Computed values

omega-zirconium by DFT (r2SCAN) => phonon-limited resistivity at 300 K 41.0 μΩ cm; vs lab value: Zr (P63/mmc): resistivity 42.9 μΩ cm (298 K)
Hf$_2$ZrN$_2$ [#166] by PBEsol+SOC => phonon-limited resistivity at 300 K 44.0 μΩ cm
La$_2$Pd$_6$Zn [#164] by DFT (r2SCAN) => phonon-limited resistivity at 300 K 13.0 μΩ cm
YPdGa$_2$ [#63] by DFT (r2SCAN) => phonon-limited resistivity at 300 K 23.0 μΩ cm
Ca4Pd4Si3 [C2/c] by DFT (PBEsol) => phonon-limited resistivity at 300 K 57.0 μΩ cm
fct CoPt by DFT (PBEsol) => phonon-limited resistivity at 300 K 3.9 μΩ cm; vs lab value: CoPt (ordered face-centred tetragonal, P4/mmm): resistivity 27 μΩ cm (slowly cooled, 23 wt% Co, approximate value)
fluorite-type PtSn$_2$ by DFT (r2SCAN) => phonon-limited resistivity at 300 K 12.0 μΩ cm
B2 YIn [#221] by DFT (r2SCAN) => phonon-limited resistivity at 300 K 28.0 μΩ cm
CaAu$_2$Si$_2$ [#139] by PBEsol+SOC => phonon-limited resistivity at 300 K 15.0 μΩ cm
SrYSn$_6$ [#123] by PBEsol+SOC => phonon-limited resistivity at 300 K 26.0 μΩ cm
Mg$_2$Zr$_3$Pd$_3$ [#193] by DFT (r2SCAN) => phonon-limited resistivity at 300 K 120.0 μΩ cm
L12 HoGa$_3$ by DFT (r2SCAN) => phonon-limited resistivity at 300 K 15.0 μΩ cm
D03 Fe$_3$Ge by DFT (PBEsol) => phonon-limited resistivity at 300 K 11.0 μΩ cm
BaTl$_2$ [#194] by DFT (r2SCAN) => phonon-limited resistivity at 300 K 39.0 μΩ cm
TaNbPt2 [Cmmm] by DFT (r2SCAN) => phonon-limited resistivity at 300 K 10.0 μΩ cm
TaGe [#198] by DFT (r2SCAN) => phonon-limited resistivity at 300 K 20.0 μΩ cm
Zr$_5$CuBi$_3$ [#193] by DFT (r2SCAN) => phonon-limited resistivity at 300 K 51.0 μΩ cm
TbPdAl [P-62m] by DFT (r2SCAN) => phonon-limited resistivity at 300 K 39.0 μΩ cm
FeCo$_2$Ge$_2$ [#51] by DFT (PBEsol) => phonon-limited resistivity at 300 K 30.0 μΩ cm
dihafnium sulfide (Hf$_2$S) [#164] by DFT (r2SCAN) => phonon-limited resistivity at 300 K 23.0 μΩ cm
YScZn$_2$Sn$_2$ [#194] by DFT (r2SCAN) => phonon-limited resistivity at 300 K 27.0 μΩ cm
VWMo$_6$ [#123] by PBEsol+SOC => phonon-limited resistivity at 300 K 7.1 μΩ cm
CaIrSi$_3$ [#107] by DFT (r2SCAN) => phonon-limited resistivity at 300 K 33.0 μΩ cm
W2C [Pbcn] by DFT (r2SCAN) => phonon-limited resistivity at 300 K 33.0 μΩ cm; vs lab value: resistivity 76 μΩ cm (orthorhombic)